crystal & case & method & Y–C distance (bond broken in the reaction) [Å] & Mayer bond order of the Y–C bond broken in the reaction & H–Cl distance (bond broken in the reaction) [Å] & Mayer bond order of the H–Cl bond broken in the reaction & Y–Cl distance (bond formed in the reaction) [Å] & Y-Cl Mayer bond order (bond formed by the reaction) \\
\hline
product complex of the gas-phase protolysis YCp3 + HCl → YCp2Cl + CpH & singlet & ωB97X-D3(BJ) & 2.84 & 0.31 & 2.93 & 0.00 & 2.52 & 0.94 \\